Within r2SCAN, the (102) surface of ZnPtS2 [P42/mmc] is found to have a surface energy σ of 0.81 J/m2.